Simulation summary

ZnO (zinc oxide), Na atom occupying a Zn lattice site next to a Na atom occupying a Zn lattice site, -1 charge state, S = 1/2, symmetry close to Cs by PBEsol on HSE06 geometries (remark: another electronic state than HSE06's) => net spin magnetization summed over all Na sites 0.01 electrons, net spin magnetization summed over all O sites 0.85 electrons, net spin magnetization summed over all Zn sites 0.14 electrons